Computed values

At the r2SCAN+rVV10 level, ordered In0.2Ga0.8Sb in R3m, no. 160 shows a density of 5.60 g/cm³, an energy relative to the most stable decomposition products of 15 meV per atom and a cohesive energy E_c of 3.05 eV per atom. At the r2SCAN level, InIrBa3 in Pnma, no. 62 shows a density of 5.60 g/cm³, an energy relative to the most stable decomposition products of 106 meV per atom, a cohesive energy E_c of 3.41 eV per atom and a total density of states (TDOS) at E_F of 0.83 per eV per atom. According to r2SCAN+rVV10, HgNa2SiSe4 in I-42m, no. 121 has a density of 5.20 g/cm³, an energy relative to the most stable decomposition products of 27 meV per atom and a cohesive energy E_c of 3.12 eV per atom. At the r2SCAN+U level, Cu24LuBa7O32 in Fmmm, no. 69 shows a density of 5.70 g/cm³, an energy relative to the most stable decomposition products of 46 meV per atom and a total density of states (TDOS) at E_F of 0.17 per eV per atom. At the r2SCAN level, Sn3MgCu2S8 in R-3m, no. 166 (without spin polarization) shows a density of 4.47 g/cm³ and a cohesive energy E_c of 3.70 eV per atom. Experiment gives Sn3MgCu2S8 (cubic, Fd-3m) a density of 4.49 g/cm³ (powder, calculated from X-ray cell). According to rev-vdW-DF2, distrontium nitride (Sr2N) in R-3m, no. 166 has a density of 3.63 g/cm³, an energy relative to the most stable decomposition products of -88 meV per atom and a total density of states (TDOS) at E_F of 0.34 per eV per atom. Measurements on Sr2N (R-3m) find a density of 3.547 g/cm³ (X-ray). At the r2SCAN level, Li8Nb2O9 in P-1 shows a density of 3.56 g/cm³, an energy relative to the most stable decomposition products of -13 meV per atom and a cohesive energy E_c of 5.23 eV per atom. At the r2SCAN level, Ru3Nb2Ge2 in R3m, no. 160 shows a density of 9.49 g/cm³, an energy relative to the most stable decomposition products of -41 meV per atom and a cohesive energy E_c of 6.11 eV per atom. At the r2SCAN level, CuSc4S2 in R-3m, no. 166 shows a density of 3.78 g/cm³, an energy relative to the most stable decomposition products of 113 meV per atom, a cohesive energy E_c of 4.89 eV per atom and a total density of states (TDOS) at E_F of 0.69 per eV per atom. According to r2SCAN+rVV10, Cr3C2 in Cmcm (no spin) has a density of 6.82 g/cm³, a cohesive energy E_c of 5.31 eV per atom and a total density of states (TDOS) at E_F of 0.629 per eV per atom. In the lab, Cr3C2 (Pnma) shows a density of 6.7 g/cm³ (298 K) and a cohesive energy of 5.59 eV per atom (from measured formation heat and elemental cohesive energies). At the r2SCAN level, SnZnLi2S4 in I-4, no. 82 shows a density of 3.17 g/cm³, an energy relative to the most stable decomposition products of -18 meV per atom and a cohesive energy E_c of 3.52 eV per atom. In the lab, SnZnLi2S4 (phase not stated) shows a density of 3.173 g/cm³ (calculated from X-ray cell). According to r2SCANh, RuHf7Zn16O32 in C2/m, no. 12 has a density of 6.88 g/cm³ and an energy relative to the most stable decomposition products of 74 meV per atom. At the r2SCAN level, InNi3N in Pm-3m, no. 221 shows a density of 8.96 g/cm³, an energy relative to the most stable decomposition products of -37 meV per atom, a cohesive energy E_c of 4.35 eV per atom and a total density of states (TDOS) at E_F of 0.30 per eV per atom. At the r2SCAN+rVV10 level, LiCu2 in Fd-3m shows a density of 5.63 g/cm³, an energy relative to the most stable decomposition products of -3 meV per atom, a cohesive energy E_c of 3.30 eV per atom and a total density of states (TDOS) at E_F of 0.32 per eV per atom. At the r2SCAN level, HfY7Si8O28 in P1, no. 1 shows a density of 4.36 g/cm³, an energy relative to the most stable decomposition products of 48 meV per atom and a cohesive energy E_c of 6.89 eV per atom. At the r2SCAN level, Ba2PdO3 in Immm shows a density of 6.78 g/cm³, an energy relative to the most stable decomposition products of -59 meV per atom and a cohesive energy E_c of 4.97 eV per atom.